First-principles data

With HSE06+BSE, we obtain for triclinic C7H7ClO4 [P-1] an Eb (lowest direct exciton) of 1.534 eV and an EX (lowest bright state) of 2.392 eV.

Calculations on rhombohedral Mg2Cu3SbO6 [R-3c] (-2.4% biaxial strain parallel to (10-10)) with r²SCAN yield a strain energy per atom of 16.11 meV atom⁻¹ and an average in-plane normal stress (+ tensile, − compressive) of -9.064 GPa.

Calculations on monoclinic VMo2O8 [C2/m] (in the TaMo2O8 lattice) with GGA-PBEsol yield a DOS near EF (about ±0.4 eV) of 0.287 states/eV per atom, a spin polarisation of the electronic states near the Fermi level of 60.64 % and a largest atomic spin magnetic moment of 0.782 μB.

With HSE, we obtain for A15 Cr3Ge (remark: doubtful: it includes the strain energy of another functional's geometry) a formation energy from the elements of 0.7 eV/atom.